HSEsol run on cesium dysprosium cadmium selenide CsDyCdSe₃ (Cmcm) finished: heat of formation = -1.56 eV atom⁻¹